Calculated properties

compound  case  theory  remark  result
interstitial Sc in organosilicate glass (SiCOH), CH3/Si = 1/3  charge: +1, configurational average over supercells  DD-PBE0 on r2SCAN geometries  not checked against measurements; the glass is a bond-switching model; a saddle is unconfirmed; an electronic state is unsure  overall barrier to travel 10 Å from the most stable position 2.94 eV
polar orthorhombic (Pca21) Hf₀.₅Zr₀.₅O₂ with La on 6.25% of the cation sites and Cl on 3.12% of the anion sites  fully relaxed Hf₁₅Zr₁₅La₂O₆₂Cl₂ supercell, one special quasi-random structure  hybrid DFT (HSE06)  not checked against measurements  one third of the trace of the optical dielectric tensor 4.57
amorphous SiO₂ terminated with free OH groups at 1.4 per nm²  etch step (*O)3Si(OH) + HF(g) + HF(g) → (*O)3SiF + HF(g) + H2O(g) (HF replacing OH, with a second HF as the proton's relay), at the silicon atom originally bound to oxygen at 1.62, 1.64, 1.64 and 1.66 Å, with the 1.62 Å bond being cleaved, 1.45 nm² slab model  rev-vdW-DF2//r2SCAN+rVV10  not checked against measurements; one patch of a glass that a learned potential made; one site of one small amorphous model; the surface is metastable, as it has a lower form  E_coads (both molecules before reaction, negative when bound) -1.25 eV
amorphous oxide of Ga and Zn in the atomic ratio 1:5  O atom (bonded to 1 Ga and 2 Zn; to 2 Ga and 2 Zn without the defect; 3.96 Å from the defect) at interstitial H (charge +1; as a hydroxyl; nearest metals Zn at 2.4 Å, Ga at 2.5 Å, Zn at 2.6 Å, Zn at 2.6 Å and Zn at 2.8 Å)  DFT (r2SCAN)  not checked against measurements; a learned potential made the glass; includes a lasting rearrangement of the glass; without the cell's charged background, about 0.2 eV higher per unit of positive charge; with the core hole its sign may differ  initial-state O 1s binding energy relative to the average for oxygen in the defect-free film 0.07 eV; O 1s BE shift (initial state only, same atom, defective minus pristine) -0.21 eV
amorphous oxide of In and Ga in the atomic ratio 1:2  O atom (bonded to 3 Ga; 3.69 Å from the defect) at an O vacancy with one H 3.4 Å away (charge +1; as H on metal; the missing O was bonded to 1 In and 3 Ga; the metals nearest to the vacant site are Ga at 1.8 Å, Ga at 2.0 Å, Ga at 2.2 Å, In at 2.7 Å and Ga at 3.3 Å)  DFT (r2SCAN)  not checked against measurements; a learned potential made the glass; without the cell's charged background, about 0.2 eV higher per unit of positive charge; with the core hole its sign may differ  initial-state O 1s binding energy relative to the average for oxygen in the defect-free film 0.59 eV; O 1s BE shift (initial state only, same atom, defective minus pristine) 0.27 eV
lone Ni ad-atom on Pd(111)  -  RPBE  the same calculation in r2SCAN+rVV10 missed its lab check on metal adatoms; the slab's magnetism may be an artefact  adatom adsorption energy, E_ads = E(slab+atom) − E(slab) − E(atom) -3.016 eV
substitutional Si on an Al site near the amorphous Al₂O₃/amorphous SiO₂ interface  site in the amorphous Al₂O₃ film, 1.7 Å off interface 2, CN = 4 (O)  HISS  one site in one model; includes a wider rearrangement of the stack; not converged with the cell's size; an unsure charge correction; the same calculation in HSE06 missed its lab check  effective correlation energy U_eff at charge state 0 -1.67 eV
amorphous oxide of Ga and Zn in the atomic ratio 1:1  Ga atom (bonded to 4 O at 1.81 to 1.97 Å), quenched, defect-free, sample ID 8  r2SCAN with semicore states  such values missed their lab check; a learned potential made the glass  C_Q (e²qQ/h) of ⁷¹Ga -22.3 MHz